Calculated properties

crystal, case, functional, remark, "Fermi level, counted upwards from the conduction band minimum, at which the ion takes two electrons and parts into a neutral O vacancy and a distant ion (charge +1) [eV]"
substitutional Cl at the O site in amorphous InGaZnO4 quenched at 3 K/ps, "O site coordinated by two Zn (2.02, 2.10 Å) and two In (2.07, 2.12 Å) in the pristine host", r²SCAN, a learned potential made the glass; not checked against measurements; one site in one model; includes a lasting rearrangement of the glass, 0.52